Formula	Symmetry	Theory	Result
monoclinic VF3·2H2O	P21/c	r²SCAN+U+rVV10	nearest neighbours (O–H) 0.98 Å; nearest neighbours (H–F) 1.63 Å; nearest neighbours (V–F) 1.90 Å
orthorhombic SnInF3	Cmcm	r²SCAN+rVV10	nearest neighbours (Sn–F) 2.07 Å; nearest neighbours (In–F) 2.49 Å